Computed values

Calculations on RuO4 on the 2×1 reconstructed Ge(100) surface terminated by one Cl per dimer atom (coverage 0.78 per nm², reacted: 2 of its O on 1 Ge, 1 of its O on 2 Ge, inserted into a surface bond, and in the surface 2 Ge-Ge bonds opened) with r2SCAN+rVV10 (remark: not checked against measurements; other products may be lower) yield a reactive adsorption energy from the gas (negative if exothermic) of -1.96 eV.
Calculations on HBr on clean NiO(100) (coverage 0.73 per nm², reacted: split into Br (on Ni) and H (on O), 1 Br-H bond opened) with rev-vdW-DF2//r2SCAN+rVV10 (remark: not checked against measurements; no Hubbard U) yield a reactive adsorption energy from the gas (negative if exothermic) of -1.29 eV.
Calculations on SiHMe3 adsorbed on bare Ni(111) (coverage 1.20 per nm², reacted: split into SiC3H9 (on Ni) and H (on Ni), 1 Si-H bond opened) with vdW-DF2 (remark: the same calculation in r2SCAN+rVV10 missed its lab check; other products may be lower) yield a reactive adsorption energy from the gas (negative if exothermic) of -0.69 eV.
Calculations on H2 adsorbed on bare β-Si3N4(0001) (coverage 0.67 per nm², reacted: split into H (on N) and H (on Si), 1 H-H bond opened) with HSE06-D3//r2SCAN+rVV10 (remark: not checked against measurements; the surface is metastable, as it has a lower form) yield a reactive adsorption energy from the gas (negative if exothermic) of -2.33 eV.
With HSE06-D3//r2SCAN+rVV10, we obtain for O3 adsorbed on bare anatase TiO2(001) (coverage 0.78 per nm², reacted: split into O2 (on O and Ti) and O (on O and Ti), 1 O-O bond opened) (remark: the real surface's reconstruction is left out; the surface is metastable, as it has a lower form; other products may be lower) a reactive adsorption energy from the gas (negative if exothermic) of -2.15 eV.
Calculations on acetylacetone (enol) adsorbed on GaN(10-10), with one NH2 on each top Ga and one H on each top N (coverage 1.01 per nm², reacted: split into C5H7O2 (unbound) and H (on N), 1 O-H bond opened) with HSE06-D3//r2SCAN+rVV10 (remark: not checked against measurements; other products may be lower) yield a reactive adsorption energy from the gas (negative if exothermic) of -1.28 eV.
Calculations on Si2Cl6 adsorbed on bare wurtzite ZnO(10-10) (coverage 0.75 per nm², reacted: split into Si2Cl5 (on O and Zn) and Cl (on Zn), 1 Si-Cl bond opened) with RPBE-D3//r2SCAN+rVV10 (remark: not checked against measurements; other products may be lower) yield a reactive adsorption energy from the gas (negative if exothermic) of -3.35 eV.
Calculations on Zr(NMe2)4 adsorbed on hydroxylated bixbyite In2O3(111), with 3.4 bridging OH per nm² (coverage 0.56 per nm², reacted: ZrC8H25N4 (with H from the surface, on In and O)) with HSE06-D3//r2SCAN+rVV10 (remark: not checked against measurements; other products may be lower) yield a reactive adsorption energy from the gas (negative if exothermic) of -2.86 eV.
With rev-vdW-DF2//r2SCAN+rVV10, we obtain for F2 on the unhydroxylated, clean rutile SnO2(110) slab (coverage 0.78 per nm², reacted: split into 2 × F (on Sn), 1 F-F bond opened) (remark: not checked against measurements; depends on the slab's thickness) a reactive adsorption energy from the gas (negative if exothermic) of -4.04 eV.
With RPBE-D3//r2SCAN+rVV10, we obtain for SiMe3Cl adsorbed on bare Si(111), with adatoms and rest atoms (2×2) (coverage 0.65 per nm², reacted: split into SiC3H9 (on Si) and Cl (on Si), 1 Si-Cl bond opened) (remark: the same calculation in r2SCAN+rVV10 missed its lab check; other products may be lower) a reactive adsorption energy from the gas (negative if exothermic) of -1.81 eV.
Calculations on NH2 on the fully C–H terminated 4H-SiC(000-1) surface (coverage 1.02 per nm², reacted: NH3 (with H from the surface, unbound)) with rev-vdW-DF2//r2SCAN+rVV10 (remark: not checked against measurements; other products may be lower) yield a reactive adsorption energy from the gas (negative if exothermic) of -0.75 eV.